Calculated properties

Task: estimate the scalar-relativistic r2SCAN result for a neutral In atom interacting with a neutral Cs atom in vacuum (head-on impact, CM-frame energies, lowest electronic state obtained) (remark: not checked against measurements).
Answer: distance of closest approach (at 1000 eV) 0.739 Å and distance of closest approach (at 3000 eV) 0.532 Å

Task: estimate the r2SCAN on HSE06 geometries result for Mn at a substitutional site in diamond cubic silicon (space group Fd-3m, no. 227) (charge 0, spin 3/2, about C3v symmetry, nucleus: Mn with 4 Si at 2.42 to 2.48 Å, part of the defect and with the most spin) (remark: not checked against measurements; may be spin-contaminated; rough, as it's sensitive to the k-mesh).
Answer: quadrupole coupling eQVzz/h of ⁵⁵Mn -68.3 MHz

Task: estimate the ωB97M-V/SMD//B3LYP-D4 with no outer waters result for the aqueous conversion of [Zn(OH)2(H2O)3] (distorted trigonal bipyramidal, singlet) to [Zn(OH)2(H2O)] (T-shaped, singlet) (balanced by liquid water) (remark: not checked against measurements).
Answer: standard Gibbs energy change at 25 °C 6.2 kJ/mol

Task: estimate the DFT (r2SCAN) result for monoclinic BaZn2 (space group C2/c, no. 15) (crystal structure from r²SCAN, lattice constants ordered c < b < a) (remark: in the main functional it relaxed into a higher symmetry).
Answer: product ρλ of resistivity and mean free path (constant mean free path, from the conductivity's mean over directions) 21.3 ×10⁻¹⁶ Ω m²

Q: What does PBEsol ΔSCF on r2SCAN geometries give for a complex of a Si dopant on a Hf site and a F dopant on an O site in monoclinic hafnium oxide (space group P21/c, no. 14) (charge +1, on the O site with 3 Hf at 2.04 to 2.14 Å, atom: F with 2 Hf at 2.12 to 2.22 Å, 3 O at 2.54 to 2.75 Å and 1 Si at 2.57 Å, part of the defect) (remark: such values missed their lab check, which had only other elements)?
A: The core-level F 1s binding-energy shift (relative to F on O's site at charge +1) is -1.06 eV.

Q: What does PBE0-D3(BJ)//ωB97X-D3(BJ) give for the gas-phase dissociative electron attachment e⁻ + LuMe3 → LuMe2⁻ + CH3 (remark: not checked against measurements)?
A: The thermochemical threshold energy at 0 K is 1.84 eV.

Task: estimate the DFT (r2SCAN) result for 1/3[-12-10](10-10) slip in hexagonal aluminum nitride (AlN) (space group P63mc, no. 186) (d = 1.79 Å between the planes either side of the cut, n_e = 10×10²⁰ cm^-3).
Answer: slip vector length 3.107 Å

Task: estimate the DFT (r2SCAN) result for a Zn atom (bonded to 4 O; 3.50 Å from the defect) (the lower in shift of 2 such) at interstitial H (charge -1; as H on metal; nearest metals In at 1.8 Å, In at 2.5 Å, In at 2.9 Å, In at 3.2 Å and Zn at 3.3 Å) in a-In–Ga–Zn–O with cation ratio In:Ga:Zn = 2:1:3 (remark: not checked against measurements; a learned potential made the glass; usually not the lowest form at this charge; without the cell's charged background, about 0.2 eV higher per unit of positive charge; with the core hole its sign may differ).
Answer: initial-state Zn 1s binding-energy shift (relative to its element's mean in the defect-free film) 0.04 eV and initial-state Zn 1s binding-energy shift (relative to the same atom without the defect) 0.25 eV

Task: estimate the ωB97M-V//ωB97X-D3(BJ) (ωB97X-V for some structures) result for the reactant adduct of the vapor-phase abstraction step RuF5 + H → RuF4 + HF (quintet) (remark: not checked against measurements).
Answer: enthalpy at 298 K relative to the separated reactants -27.0 kJ/mol

Task: estimate the PBEsol + Boltzmann transport with a constant mean free path result for AuCu3-type Tl3Y (space group Pm-3m, no. 221) (structure optimized with r2SCAN) (remark: not checked against measurements).
Answer: transverse orbital magnetoresistance Δρ/ρ (averaged over three axes, with field times mean free path at 100 T nm) 3.4 %, transverse orbital magnetoresistance Δρ/ρ (averaged over three axes, with field times mean free path at 1000 T nm) 56 %, longitudinal orbital magnetoresistance Δρ/ρ (averaged over three axes, with field times mean free path at 100 T nm) 1.8 % and longitudinal orbital magnetoresistance Δρ/ρ (averaged over three axes, with field times mean free path at 1000 T nm) 29 %

Task: estimate the rev-vdW-DF2 result for P_Se in free-standing puckered monolayer SnSe (remark: depends on the cell's size; a lower bound, as the guest's own compounds aren't counted; not checked against measurements).
Answer: formation energy when neutral (Sn-rich, with P from black P) 0.80 eV and formation energy when neutral (Se-rich, with P from black P) 1.49 eV

Task: estimate the r2SCAN-D4/SMD//B3LYP-D4 with 12 explicit outer waters result for the ligand exchange reaction [Cr(H2O)6]³⁺ + C2H3O2⁻ → [Cr(C2H3O2)(H2O)5]²⁺ + H2O in water (ligand, in any protonation state: acetate) (remark: the same calculation in ωB97M-V/SMD missed its lab check; the method's mean absolute error on like measurements is 1.9 log units).
Answer: log10 of the binding constant at 25 °C 5.2

Task: estimate the B3LYP-D4/C-PCM result for the second transition state in the aqueous cleavage of the Ge-N bond of Ge(OH)3-NHGe(OH)3 (a cluster model of the oxidised surface of a nitride of Ge) by HCl (3 further explicit waters, etchant at 1 mol/L, its parts already together, associative path; at this point: Ge-N breaks).
Answer: Ge-N distance (bond to the leaving group) 2.586 Å and magnitude of the imaginary frequency 83 cm-1

Task: estimate the r2SCAN+rVV10 result for a free-standing (100) film of 6 cation layers cut from antipolar orthorhombic (Pbca) Hf0.5Zr0.5O2 (indexed on a 10.0 × 5.2 × 5.1 Å cell, Hf and Zr in alternate planes, with 3 H2O taken up on each face per 27 Å² cell) (remark: not checked against measurements).
Answer: energy relative to the bulk monoclinic (P21/c) phase and free H2O at 0 K -117.0 meV per cation and energy of the crystal that it was cut from relative to the bulk monoclinic (P21/c) phase 21.6 meV per cation

Task: estimate the DFT (r2SCAN) result for V_O in a-In-Ga-Zn-O (In:Ga:Zn = 1:3:6) (N = 154 atoms, sample 7) (remark: a learned potential made the glass; not checked against measurements).
Answer: long-range migration barrier from the deepest site (charge +2) 1.86 eV

Task: estimate the LAK + Boltzmann transport with a constant mean free path result for CrB-type AlHf (relaxed using the r2SCAN functional, a the shortest axis and b the longest) (remark: not checked against measurements).
Answer: transverse orbital magnetoresistance Δρ/ρ (averaged over three axes, with field times mean free path at 100 T nm) 1.1 %, transverse orbital magnetoresistance Δρ/ρ (averaged over three axes, with field times mean free path at 1000 T nm) 30 %, longitudinal orbital magnetoresistance Δρ/ρ (averaged over three axes, with field times mean free path at 100 T nm) 0.55 % and longitudinal orbital magnetoresistance Δρ/ρ (averaged over three axes, with field times mean free path at 1000 T nm) 12 %

Task: estimate the LC-ωPBE-D3(BJ)/SMD//B3LYP-D4 result for the aqueous cleavage of the Si-N bond of SiCl(OH)2-NHSiH3 (a cluster model of nitride with leftover Cl) by water (associative pathway in pure water, 3 extra explicit H2O) (remark: this method missed its lab check).
Answer: Gibbs energy of the product complex relative to the separated reactants (25 °C) -17.3 kJ/mol

Q: What does RPBE on rescaled r2SCAN geometries give for a freestanding [110]-oriented nanowire, 1.5 nm in diameter, of cubic AlPt (space group P213, no. 198) (84 atoms per unit cell, composition Al42Pt42) (remark: not checked against measurements)?
A: The excess energy over the bulk crystal (0 K) is 0.407 eV/atom and the excess energy per nominal surface area (0 K) is 1.64 J/m².

Q: What does ωB97M-V//ωB97X-D3(BJ) give for gaseous InMe3(PMe3) (name: trimethyl(trimethylphosphine)indium)?
A: The change in the cation's energy on relaxing from the neutral's geometry is -1.07 eV.

Task: estimate the B2GP-PLYP-D3(BJ)//ωB97X-D3(BJ) result for the gas-phase reaction e + Rh(NH2)2 → NH2⁺ + Rh(NH2) + 2e (remark: not checked against measurements).
Answer: thermochemical threshold energy at 0 K 14.01 eV

Task: estimate the B3LYP-D4/C-PCM with no outer waters result for [TaCl6]⁻ dissolved in water (octahedral structure, 2S + 1 = 1).
Answer: zero-point energy 18.1 kJ/mol, harmonic wavenumber of the symmetric stretch of the bonds to Ta 363 cm-1 and coordination number of Ta 6

Q: What does HSE06 on r2SCAN geometries give for an In atom (bonded to 6 O; 3.86 Å from the defect) at interstitial H (charge -1; as H on metal; nearest metals Ga at 1.6 Å, Ga at 2.5 Å, Ga at 2.5 Å, In at 2.9 Å and Ga at 3.2 Å) in amorphous In-Ga-O with In:Ga = 1:1 (remark: such values missed their lab check, which had only other elements; a learned potential made the glass; usually not the lowest form at this charge)?
A: The quadrupole coupling C_Q of ¹¹⁵In is -188 MHz.

Q: What does r2SCAN + Landauer transport give for interstitial B at the Σ5 (310)[001] symmetric tilt grain boundary in CsCl-type NiAl (3.86 solute atoms per nm²) (remark: this method missed its lab check on pure metals' clean boundaries)?
A: The specific resistance added to the clean boundary's is 0.263 fΩ m², the specific resistance is 0.838 fΩ m², the mean electron reflection probability is 45.6 % and the Landauer conductance per area is 0.5446 ×10¹⁵ S/m².

Q: What does DFT (r2SCAN) give for interstitial H at the coincidence interface of B20 CoSi(001) with O-terminated α-quartz SiO2(0001) (areal solute density 1/1.54 nm⁻², commensurate 8:7 surface cells, θ = 0°, ε(SiO2) = 2.9%, 1.8%) (remark: this method missed its lab check; an idealized interface, with no sites tried inside the SiO2; the partner has distorted; the host has moments that may be an artifact; the interface was relaxed in a higher electronic state; the conductor would break within itself first; the fracture surfaces are metastable; the bare oxygen-rich face may have a lower form)?
A: The Rice-Wang change in the work of separation per solute atom (negative if embrittling) (solute on the CoSi fracture surface) is -0.04 eV and the change in the work of separation per area (solute on the CoSi fracture surface) is 0.00 J/m².